{"formula": "MoSi2", "sg": "I4/mmm", "case": "0.2 at.% excess Si", "xc": "PBEsol + dilute-defect thermodynamics", "remark": "the same calculation in r2SCAN missed its lab check on diffusion in compounds; a lower path may exist; may not be converged with the cell's size", "effective activation energy of Mo vacancy diffusion along the c axis at 300 °C (formation + migration) [eV]": 7.28, "Q_eff ∥ c (300 °C, Mo antisite-vacancy pair, formation + migration) [eV]": 13.17, "Q_eff ∥ c (300 °C, Si antisite-vacancy pair, formation + migration) [eV]": 6.43, "effective activation energy for divacancy-mediated diffusion along the c axis at 300 °C (formation + migration) [eV]": 7.70, "c-axis effective activation energy for diffusion mediated by Mo interstitials at 300 °C, E_f + Em [eV]": 13.43, "c-axis effective activation energy for diffusion mediated by Si interstitials at 300 °C, E_f + Em [eV]": 6.61}